DFT results

Within rev-vdW-DF2, atomic H adsorbed on TiN(111), with a full layer of F in the places of the next N (coverage of 1.08 × 10¹⁴ cm⁻²) (remark: an idealized termination; a bond of the surface opens) is found to have a length of the shortest adsorbate-to-surface H-Ti bond of 1.78 angstrom. Within RPBE, atomic H adsorbed on bare C54-TiSi2(001) (coverage of 0.64 × 10¹⁴ cm⁻²) (remark: the thin slab distorts; the surface is metastable, as it has a lower form) is found to have a length of the shortest adsorbate-to-surface H-Ti bond of 2.02 angstrom. SiH4 adsorbed on chlorinated rutile TiO2(110), with 2.6 terminal Cl and 2.6 bridging Cl per nm² (coverage 0.87 per nm², intact) was studied in r²SCAN+rVV10 (remark: at best metastable, as a reacted form is lower in r2SCAN+rVV10), where its length of the shortest adsorbate-to-surface H-Ti bond equals 2.19 angstrom and its largest Δd(Si-H) on adsorption equals 0.019 angstrom.